DFT results

formula & space group & system & method & remark & result \\
\hline
NbMo3Se2Te6 & Imm2 & - & vdW-DF-cx & doubtful & N(E) within ~0.4 eV of E_F 0.334 states/eV per atom \\
PbBi2SnO6 & P4/mmm & at 1.5 GPa & GGA-PBEsol & - & calculated bandgap 0.00 eV \\
YAl3O6 & R3 & - & r²SCAN & doubtful & hole effective mass m_h* harmonically averaged over directions 1.103 m₀ \\
Sn3Ge3Si4 & Imm2 & +1.5% biaxial strain in the (001) plane & GGA-PBE & - & N(E) within ~0.2 eV of E_F 0.081 states/eV per atom; strain energy 3.443 meV per atom; mean in-plane stress σ_∥ (positive = tensile) 1.491 GPa \\